DFT results

crystal	space group	method	result
GdNiC$_2$	Amm2, #38	r2SCAN	C 2p PDOS per atom integrated over occupied states 3.3; carbon 2p band centre (filled states only, Fermi level at zero) -5.58 eV
CaLa$_2$Zn$_2$	Cmcm, #63	r2SCAN	La 5d PDOS per atom integrated over occupied states 2.8; lanthanum 5d band centre (filled states only, Fermi level at zero) -1.24 eV; La 4f PDOS per atom integrated over occupied states 0.1; lanthanum 4f band centre (filled states only, Fermi level at zero) -0.74 eV; Zn 3d PDOS per atom integrated over occupied states 10; zinc 3d band centre (filled states only, Fermi level at zero) -7.17 eV
Co5Ni6Pd	Cmmm	r2SCAN	Co 3d PDOS per atom integrated over occupied states 7.7; cobalt 3d band centre (filled states only, Fermi level at zero) -3.01 eV; Ni 3d PDOS per atom integrated over occupied states 8.8; nickel 3d band centre (filled states only, Fermi level at zero) -2.35 eV; Pd 4d PDOS per atom integrated over occupied states 9.3; palladium 4d band centre (filled states only, Fermi level at zero) -3.85 eV
Dy7C2OI12	P-1	r2SCAN+rVV10	I 5p PDOS per atom integrated over occupied states 5.3; normalized first moment of the occupied I 5p projected density of states about the VBM -3.90 eV
TlCuPdCl$_5$	C2/c, #15	r2SCAN+U+rVV10	Tl 6s PDOS per atom integrated over occupied states 2.0; thallium 6s band centre (filled states only, Fermi level at zero) -3.69 eV; Tl 6p PDOS per atom integrated over occupied states 0.7; Cu 3d PDOS per atom integrated over occupied states 9.7; copper 3d band centre (filled states only, Fermi level at zero) -2.23 eV; Pd 4d PDOS per atom integrated over occupied states 8.5
CsCeHg2Br8	P-1	r2SCAN+rVV10	Cs 5p PDOS per atom integrated over occupied states 6.0; normalized first moment of the occupied Cs 5p projected density of states about the VBM -8.38 eV; Ce 5d PDOS per atom integrated over occupied states 1.6; Ce 4f PDOS per atom integrated over occupied states 1.2; normalized first moment of the occupied Ce 4f projected density of states about the VBM -0.29 eV; Hg 5d PDOS per atom integrated over occupied states 9.9
PdPt$_3$Te$_8$	C2/m, #12	r2SCAN+rVV10	Te 5p PDOS per atom integrated over occupied states 4.1; tellurium 5p band centre (filled states only, Fermi level at zero) -3.79 eV
La$_5$PtAg$_2$	Pbam, #55	r2SCAN	Ag 4d PDOS per atom integrated over occupied states 9.7; silver 4d band centre (filled states only, Fermi level at zero) -5.07 eV
La$_2$ZnGe$_2$	C2/m, #12	r2SCAN	La 5d PDOS per atom integrated over occupied states 2.2; lanthanum 5d band centre (filled states only, Fermi level at zero) -2.01 eV; La 4f PDOS per atom integrated over occupied states 0.1; lanthanum 4f band centre (filled states only, Fermi level at zero) -1.47 eV; Zn 3d PDOS per atom integrated over occupied states 9.9; zinc 3d band centre (filled states only, Fermi level at zero) -7.63 eV
Ba$_2$Cu$_2$FeF$_{12}$	P$\bar{1}$, #2	r2SCAN+U	F 2p PDOS per atom integrated over occupied states 5.7; normalized first moment of the occupied F 2p projected density of states about the VBM -3.18 eV
Sc6IrCu2	Immm	r2SCAN	Sc 3d PDOS per atom integrated over occupied states 1.9; scandium 3d band centre (filled states only, Fermi level at zero) -1.47 eV; Ir 5d PDOS per atom integrated over occupied states 8.1; iridium 5d band centre (filled states only, Fermi level at zero) -2.85 eV; Cu 3d PDOS per atom integrated over occupied states 9.7; copper 3d band centre (filled states only, Fermi level at zero) -3.55 eV
Pd$_9$In$_2$Te	P4/mmm, #123	r2SCAN	Te 5s PDOS per atom integrated over occupied states 1.8; tellurium 5s band centre (filled states only, Fermi level at zero) -12.43 eV; Te 5p PDOS per atom integrated over occupied states 3.7; tellurium 5p band centre (filled states only, Fermi level at zero) -5.49 eV
NbPdGa$_2$	P4/mmm, #123	r2SCAN	Nb 4d PDOS per atom integrated over occupied states 4.3; niobium 4d band centre (filled states only, Fermi level at zero) -2.42 eV; Pd 4d PDOS per atom integrated over occupied states 9.3; palladium 4d band centre (filled states only, Fermi level at zero) -3.75 eV; Ga 4s PDOS per atom integrated over occupied states 1.0; gallium 4s band centre (filled states only, Fermi level at zero) -7.58 eV
Au4In3Sb3	P3m1	r2SCAN	Au 5d PDOS per atom integrated over occupied states 9.6; gold 5d band centre (filled states only, Fermi level at zero) -5.22 eV; In 5s PDOS per atom integrated over occupied states 1.3; indium 5s band centre (filled states only, Fermi level at zero) -5.54 eV; In 5p PDOS per atom integrated over occupied states 1.9; indium 5p band centre (filled states only, Fermi level at zero) -4.01 eV
VFeRuIr	Pmmm	r2SCAN	Ir 5d PDOS per atom integrated over occupied states 8.0; iridium 5d band centre (filled states only, Fermi level at zero) -3.63 eV
Ti$_8$VGe$_2$	C2/m, #12	r2SCAN	Ge 4p PDOS per atom integrated over occupied states 3.3; germanium 4p band centre (filled states only, Fermi level at zero) -3.01 eV
Pd5PtAs	P4/mmm	r2SCAN	As 4p PDOS per atom integrated over occupied states 3.3; arsenic 4p band centre (filled states only, Fermi level at zero) -5.26 eV
RhIrB	P2$_1$/m, #11	r2SCAN	Rh 4d PDOS per atom integrated over occupied states 8.1; rhodium 4d band centre (filled states only, Fermi level at zero) -3.10 eV; Ir 5d PDOS per atom integrated over occupied states 7.8; iridium 5d band centre (filled states only, Fermi level at zero) -3.72 eV; B 2p PDOS per atom integrated over occupied states 2.4; boron 2p band centre (filled states only, Fermi level at zero) -5.09 eV
TiRh$_6$Ga	P4/mmm, #123	r2SCAN	Ga 4p PDOS per atom integrated over occupied states 2.2; gallium 4p band centre (filled states only, Fermi level at zero) -3.97 eV
Al$_4$Si$_2$O$_8$(OH)F$_3$	Pc, #7	r2SCAN	Al 3p PDOS per atom integrated over occupied states 0.6; normalized first moment of the occupied Al 3p projected density of states about the VBM -4.53 eV; H 1s PDOS per atom integrated over occupied states 0.3; normalized first moment of the occupied H 1s projected density of states about the VBM -5.77 eV; Si 3p PDOS per atom integrated over occupied states 0.9; normalized first moment of the occupied Si 3p projected density of states about the VBM -4.52 eV
NbVIrPt	Pmmm, #47	r2SCAN	Nb 4d PDOS per atom integrated over occupied states 4.3; niobium 4d band centre (filled states only, Fermi level at zero) -3.06 eV; V 3d PDOS per atom integrated over occupied states 3.8; vanadium 3d band centre (filled states only, Fermi level at zero) -1.92 eV; Ir 5d PDOS per atom integrated over occupied states 7.9; iridium 5d band centre (filled states only, Fermi level at zero) -3.39 eV
Na$_3$Sc$_3$ZrTe$_8$	R$\bar{3}$m, #166	r2SCAN+rVV10	Sc 3d PDOS per atom integrated over occupied states 1.7; Zr 4d PDOS per atom integrated over occupied states 2.7; Te 5s PDOS per atom integrated over occupied states 1.8; normalized first moment of the occupied Te 5s projected density of states about the VBM -10.81 eV; Te 5p PDOS per atom integrated over occupied states 4.8; normalized first moment of the occupied Te 5p projected density of states about the VBM -2.39 eV
C$_4$H$_{14}$MnN$_8$O$_6$	P$\bar{1}$, #2	r2SCAN+rVV10	Mn 3d PDOS per atom integrated over occupied states 5.2; normalized first moment of the occupied Mn 3d projected density of states about the VBM -1.91 eV; C 2p PDOS per atom integrated over occupied states 2.1; normalized first moment of the occupied C 2p projected density of states about the VBM -6.37 eV; O 2p PDOS per atom integrated over occupied states 5.1; normalized first moment of the occupied O 2p projected density of states about the VBM -5.83 eV
SrGeS3	C2/m	r2SCAN+rVV10	Ge 4s PDOS per atom integrated over occupied states 1.2; normalized first moment of the occupied Ge 4s projected density of states about the VBM -10.07 eV; Ge 4p PDOS per atom integrated over occupied states 2.2; S 3p PDOS per atom integrated over occupied states 4.9; normalized first moment of the occupied S 3p projected density of states about the VBM -2.12 eV
Ba$_2$TaVO$_6$	I4/mmm, #139	r2SCAN+U	Ba 5p PDOS per atom integrated over occupied states 5.9; normalized first moment of the occupied Ba 5p projected density of states about the VBM -11.62 eV; Ta 5d PDOS per atom integrated over occupied states 2.4; normalized first moment of the occupied Ta 5d projected density of states about the VBM -4.81 eV; V 3d PDOS per atom integrated over occupied states 3.1; normalized first moment of the occupied V 3d projected density of states about the VBM -2.18 eV
Ti3InAl2	P4/mmm	r2SCAN	Al 3p PDOS per atom integrated over occupied states 2.4; aluminum 3p band centre (filled states only, Fermi level at zero) -2.98 eV
ScZr2Te4	C2/m	r2SCAN+rVV10	Sc 3d PDOS per atom integrated over occupied states 1.8; scandium 3d band centre (filled states only, Fermi level at zero) -2.74 eV; Zr 4d PDOS per atom integrated over occupied states 3.1; zirconium 4d band centre (filled states only, Fermi level at zero) -2.44 eV; Te 5s PDOS per atom integrated over occupied states 1.7; tellurium 5s band centre (filled states only, Fermi level at zero) -11.85 eV
Ni12B5As	Immm	r2SCAN	Ni 3d PDOS per atom integrated over occupied states 8.8; nickel 3d band centre (filled states only, Fermi level at zero) -2.33 eV; B 2p PDOS per atom integrated over occupied states 2.7; boron 2p band centre (filled states only, Fermi level at zero) -5.41 eV; As 4s PDOS per atom integrated over occupied states 1.6; arsenic 4s band centre (filled states only, Fermi level at zero) -13.28 eV
CsKPuBr$_6$	Cc, #9	r2SCAN+U	Cs 5p PDOS per atom integrated over occupied states 6.0; normalized first moment of the occupied Cs 5p projected density of states about the VBM -6.51 eV; K 3p PDOS per atom integrated over occupied states 6.0; normalized first moment of the occupied K 3p projected density of states about the VBM -12.38 eV; Pu 6d PDOS per atom integrated over occupied states 2.3; Pu 5f PDOS per atom integrated over occupied states 4.9
IrAuIn$_4$	P4/mmm, #123	r2SCAN	In 5p PDOS per atom integrated over occupied states 1.9; indium 5p band centre (filled states only, Fermi level at zero) -3.57 eV
Ba$_6$As$_2$PN	P2$_1$/c, #14	r2SCAN+rVV10	Ba 5p PDOS per atom integrated over occupied states 6.0; normalized first moment of the occupied Ba 5p projected density of states about the VBM -13.20 eV; As 4s PDOS per atom integrated over occupied states 1.8; normalized first moment of the occupied As 4s projected density of states about the VBM -9.10 eV; As 4p PDOS per atom integrated over occupied states 4.8; normalized first moment of the occupied As 4p projected density of states about the VBM -1.15 eV
Sc4AgAl3	Pmmm	r2SCAN	Sc 3d PDOS per atom integrated over occupied states 1.9; scandium 3d band centre (filled states only, Fermi level at zero) -1.82 eV; Ag 4d PDOS per atom integrated over occupied states 9.7; silver 4d band centre (filled states only, Fermi level at zero) -5.37 eV; Al 3p PDOS per atom integrated over occupied states 2.5; aluminum 3p band centre (filled states only, Fermi level at zero) -2.58 eV